DFT results

r2SCAN run on MgPdAl [Imma], (211) surface finished: surface energy γ = 1.30 J/m²
r²SCAN+D4 run on NbSe5 [Cmcm], (041) surface finished: surface energy γ = 0.22 J/m²
HSE06 run on BaAu2GeSe4 [I222] finished: calculated VBM–CBM gap = 1.48 eV
HSE06 run on Ruddlesden–Popper K2SrTa2O7 finished: calculated minimum direct band gap = 4.08 eV
r²SCAN+rVV10 run on Sn5Te6 [C2/m], (110) surface finished: surface energy γ = 0.34 J/m²
RPBE run on Hf4BN2 [R-3m], (10-17) surface (remark: on (10−17), next to Hf) finished: dissociation barrier of adsorbed CO (RPBE) = 0.56 eV
r2SCAN run on Ba24HfMo7O48 [P1] finished: volume = 16.3 A^3/atom
r2SCAN run on TaNi9Sb2 [P4/mmm] (remark: the magnetic order is undecided) finished: maximum local moment m_max = 0.38 μB, magnetic polarization J = 0.00 T, absolute spin polarisation at the Fermi level = 0.00 %, FM stabilisation energy against the most favourable competing order = 0.0 meV per magnetic atom
derived from a search for surface states (r²SCAN) run on Ga3BN4 [Cm] finished: surface-to-bulk band gap ratio (semilocal DFT) = 84 %
r2SCAN run on Na2Ca3Si3O10 [C2/c] finished: density = 2.89 g/cc, energy above the lowest-energy combination of other phases = -11 meV atom⁻¹, atomization energy per atom = 5.89 eV per atom
r2SCAN run on La3Ni2Cu3 [Cmcm], species: Cl2 F2 O2 finished: exothermicity of the Cl2 uptake reaction = 7.87 eV per molecule, gravimetric Cl2 uptake in the first step = 2.7 %, exothermicity of the F2 uptake reaction = 11.87 eV per molecule, gravimetric F2 uptake in the first step = 4.9 %, exothermicity of the O2 uptake reaction = 11.97 eV per molecule, gravimetric O2 uptake in the first step = 2.1 %
optB86b-vdW run on HoO(NO3) [Aem2] finished: volume = 12.2 A^3/atom